Calculated properties

a-HfO2 slab with 6.7 surface OH per nm², reaction [C2H5O]* + Hf(MeCp)2Me(OMe) → Me* + [C2H5O]Hf(MeCp)2(OMe) (Hf(MeCp)2Me(OMe) = methoxo(methyl)bis(methylcyclopentadienyl)hafnium) at a full inhibitor layer of ethanol (bound by EtOH + OH* → C2H5O* + H2O; 5.9 per nm²), less one molecule per cell,, 1.19 nm² supercell, gas pressure 10 Pa
functional: transition-state theory on rev-vdW-DF2//r2SCAN+rVV10
remark: not checked against measurements; from a constrained structure, not a true saddle; one patch of a glass that a learned potential made; with estimated vibrations
log10 of the net rate per site in s⁻¹, ignoring competing reactions (150 °C): -31.2
log10 of the net rate per site in s⁻¹, ignoring competing reactions (250 °C): -26.1
log10 of the net rate per site in s⁻¹, ignoring competing reactions (350 °C): -22.5